formula, symmetry, case, functional, cell parameter a [angstrom], lattice parameter b [angstrom], c lattice constant [angstrom], average nearest-neighbor distance at the 6-coordinate dopant site [angstrom], relative change in volume per atom [%]
Ca4PAsBr2, "P2/m, #10", "Se_Br (site 2 of 2), substituted fraction x = 1/8", DFT (r2SCAN), 7.423, 4.201, 7.459, 3.035, -1.164